{"formula": "ScNbGaC", "sg": "P63mc", "xc": "r2SCAN", "E_f [eV/atom]": -0.68}
{"formula": "KTl₃Ca₄F₁₂", "sg": "#6", "xc": "r2SCAN", "E_f [eV/atom]": -3.39}